{"formula": "AgGa3P2Se2", "sg": "P-4m2", "xc": "PET-MAD-S 1.6 (machine-learned potential)", "formation energy from the elements [eV per atom]": -0.52}
{"formula": "HfNbCS", "sg": "P-6m2, no. 187", "xc": "hybrid DFT (HSE06)", "calculated energy band gap [eV]": 0.00}